First-principles data

MoMnRuZn (F-43m) was studied in MACE-MPA-0 (machine-learned potential), where its E_form equals 0.02 eV/atom. Within WC, rock-salt YN (Fm-3m) is found to have a Hill-averaged shear modulus GH of 128.2 GPa, a modulus of elasticity (Hill average) of 307.7 GPa, a C11 of 347.1 GPa, a C12 of 83.15 GPa, a C44 of 125.7 GPa and a Poisson's ratio from the Hill-averaged bulk and shear moduli of 0.200. SrS3 (strontium trisulfide) (Aea2) (+2.4% biaxial strain in the (001) plane) was studied in DFT-PBEsol, where its hole effective mass (harmonic mean over directions) equals 0.658 m₀, its energy difference ΔE with respect to the unstrained lattice equals 5.036 meV atom⁻¹ and its avg. in-plane stress (+ = tension) equals 1.390 GPa. Ni3AuN (Pm-3m) was studied in DFT-PBEsol, where its density of states within about 0.4 eV of the Fermi energy equals 1.179 states/eV per atom. HfTi3P2 (I4mm) was studied in DFT (r2SCAN), where its E_form equals -1.17 eV/atom. Within PET-OMat-S (machine-learned potential), MnFe3PtNi3 (Imm2) (remark: without LO-TO splitting) is found to have a highest phonon wavenumber at q = 0 (without LO–TO splitting) of 272 cm⁻¹. CsKGe2P2 (P3m1) was studied in hybrid DFT (HSE06), where its theoretical band-gap energy equals 1.07 eV. Within DFT (LDA), NbAs (niobium monoarsenide) (I4_1md) (+1.5% shear strain between [100] and [001]) is found to have an energy difference ΔE with respect to the unstrained lattice of 0.793 meV atom⁻¹ and a shearing stress of 1.203 GPa.